compound; space group; system; theory; remark; result
SiO2/4H-SiC (polar faces); -; "Si atom (bonded to 3 C at 1.86 to 1.88 Å and 1 Si at 2.18 Å; bonded to the added Si; 1.4 Å into the 4H-SiC from the interface at the C face (000-1) of 4H-SiC) at Si on C's site (charge 0; 0.4 Å into the 4H-SiC from the interface at the C face (000-1) of 4H-SiC) in a stack"; PBEsol ΔSCF on HSE06 geometries; "atoms' shifts narrowly missed their lab check; one small model of the interface; the frozen core made Si's shifts 12% too large in test molecules"; "core-level Si 2p binding-energy shift (relative to the same atom without the defect) -0.62 eV; initial-state part of the Si 2p shift (relative to the same atom without the defect) -0.46 eV; final-state (screening) part of the Si 2p shift (relative to the same atom without the defect) -0.16 eV"
a-SiO2 on a-InGaZnO4 (model 2); -; "Si atom (bonded to 3 O at 1.59 Å and 1 Cl at 2.12 Å; bonded to the added Cl; 1.8 Å into the amorphous SiO2 from the interface) at an O vacancy with added Cl (charge +1; 0.4 Å into the amorphous SiO2 from the interface) in a stack"; r2SCAN ΔSCF on HSE06 geometries; "atoms' shifts narrowly missed their lab check; one small model of the interface; includes a wider rearrangement of the stack; the frozen core made Si's shifts 12% too large in test molecules"; core-level Si 2p binding-energy shift (relative to the same atom without the defect) 0.80 eV
monoclinic HfO2(001)/amorphous SiO2 stack; -; "Si atom (bonded to 3 O at 1.69 to 1.75 Å and 1 Hf at 2.69 Å; 1.4 Å from the defect's centre; 0.6 Å into the amorphous SiO2 from the interface) at an O vacancy (charge -1; spin moment 1 μB; 0.6 Å into the amorphous SiO2 from the interface) in a stack"; r2SCAN ΔSCF on HSE06 geometries; "atoms' shifts narrowly missed their lab check; one small model of the interface; the mean of any spin-split line; the frozen core made Si's shifts 12% too large in test molecules"; core-level Si 2p binding-energy shift (relative to the mean line inside the amorphous SiO2 without the defect) -2.85 eV
SiO2 on (001)-oriented Si0.75Ge0.25 strained to match the silicon lattice; -; "Si atom (bonded to 3 O at 1.63 to 1.65 Å and 1 Si at 2.52 Å; 1.3 Å from the defect's centre; 4.7 Å into the amorphous SiO2 from the interface) at an O vacancy (charge 0; 5.6 Å into the amorphous SiO2 from the interface) in a stack"; PBEsol ΔSCF on HSE06 geometries; "atoms' shifts narrowly missed their lab check; one small model of the interface; the alloy is an ordered stand-in; the frozen core made Si's shifts 12% too large in test molecules; includes this model's interface dipole"; "core-level Si 2p binding-energy shift (relative to the mean line inside the Si0.75Ge0.25 without the defect) 3.26 eV; initial-state part of the Si 2p shift (relative to the mean line inside the Si0.75Ge0.25 without the defect) 1.59 eV; final-state (screening) part of the Si 2p shift (relative to the mean line inside the Si0.75Ge0.25 without the defect) 1.67 eV"
HfO2-on-SiO2 dielectric stack on the (001) surface of silicon; -; "Si atom (bonded to 4 O at 1.61 to 1.64 Å; bonded to the added O; 2.6 Å into the amorphous SiO2 from the Si/SiO2 interface at the channel's upper face) at interstitial O (charge 0; 1.4 Å into the amorphous SiO2 from the Si/SiO2 interface at the channel's upper face) in a stack"; PBEsol ΔSCF on HSE06 geometries; "atoms' shifts narrowly missed their lab check; one small model of the interface; atoms move off their sites; the frozen core made Si's shifts 12% too large in test molecules"; "core-level Si 2p binding-energy shift (relative to the same atom without the defect) -0.06 eV; initial-state part of the Si 2p shift (relative to the same atom without the defect) -0.16 eV; final-state (screening) part of the Si 2p shift (relative to the same atom without the defect) 0.10 eV"
SiO2/Si(001) interface; -; "Si atom (bonded to 1 H at 1.45 Å and 3 O at 1.62 to 1.65 Å; bonded to the added H; 1.9 Å into the amorphous SiO2 from the interface) at a regular Si-Si bond with added 2 H (charge 0; 1.2 Å into the amorphous SiO2 from the interface) in a stack"; r2SCAN ΔSCF on HSE06 geometries; "atoms' shifts narrowly missed their lab check; one small model of the interface; the frozen core made Si's shifts 12% too large in test molecules"; core-level Si 2p binding-energy shift (relative to the same atom without the defect) 0.40 eV
Si4O5N2/Si(001) interface; -; "Si atom (bonded to 1 F at 1.62 Å, 1 O at 1.62 Å and 2 Si at 2.32 to 2.35 Å; bonded to the added F; 1.1 Å into the Si from the interface) at a regular Si-Si bond with added F (charge 0; spin moment 1 μB; 0.9 Å into the Si from the interface) in a stack"; PBEsol ΔSCF on HSE06 geometries; "atoms' shifts narrowly missed their lab check; one small model of the interface; the mean of any spin-split line; a bond of the stack has broken; the frozen core made Si's shifts 12% too large in test molecules"; core-level Si 2p binding-energy shift (relative to the same atom without the defect) 0.77 eV
SiO2-covered Si3N4; -; "Si atom (bonded to 3 N at 1.70 to 1.74 Å and 1 Br at 2.20 Å; bonded to the added Br; 2.0 Å into the amorphous Si3N4 from the interface) at a Si dangling bond (backed by three N) with added Br (charge 0; 2.6 Å into the amorphous Si3N4 from the interface) in a stack"; r2SCAN ΔSCF on HSE06 geometries; "atoms' shifts narrowly missed their lab check; one small model of the interface; the frozen core made Si's shifts 12% too large in test molecules"; core-level Si 2p binding-energy shift (relative to the mean line inside the amorphous Si3N4 without the defect) 0.47 eV
Si3N4/Si(111) interface; -; "Si atom (bonded to 4 N at 1.66 to 1.82 Å; 2.3 Å from the defect's centre; 4.6 Å into the amorphous Si3N4 from the interface) at interstitial H (charge +1; 3.3 Å into the amorphous Si3N4 from the interface) in a stack"; r2SCAN ΔSCF on HSE06 geometries; "atoms' shifts narrowly missed their lab check; one small model of the interface; the frozen core made Si's shifts 12% too large in test molecules; includes this model's interface dipole"; core-level Si 2p binding-energy shift (relative to the mean line inside the Si without the defect) 3.35 eV
4H-SiC; P63mc, hexagonal; complex of a Sc-on-Si substitution and a Cl-on-C substitution (Sc(Si)–Cl(C)), 4H polytype, charge 0, on the C site with 4 Si at 1.89 Å and the Si site with 4 C at 1.88 to 1.89 Å, atom: Si with 3 C at 1.85 Å and 2 Si at 2.43 to 2.45 Å, 2.7 Å from the defect; PBEsol ΔSCF on r2SCAN geometries; "such values missed their lab check; the frozen core may make Si's shifts 10 to 20% too large"; "core-level Si 2p binding-energy shift (relative to the same site in the perfect crystal) -1.17 eV; core-level Si 2p binding-energy shift (relative to the mean over Si's sites in the perfect crystal) -1.15 eV"